monoclinic HfO<sub>2</sub>, carbon-for-oxygen substitution, on the O site with 3 Hf neighbours at a mean 2.08 Å, net spin 0 μB at charge +4 and 1 μB at charge +3, in a metastable form at charge +3 | DD-r2SCAN (remark: it has rearranged away from the named sites; such values missed their lab check) | relaxation energy (charge +4, from the geometry of charge +3): 1.56 eV | Huang Rhys factor (charge +4, from the geometry of charge +3): 36 | effective phonon energy (charge +4, along the +4/+3 configuration coordinate): 39 meV | relaxation energy (charge +3, from the geometry of charge +4): 1.27 eV | Huang Rhys factor (charge +3, from the geometry of charge +4): 30 | effective phonon energy (charge +3, along the +4/+3 configuration coordinate): 38 meV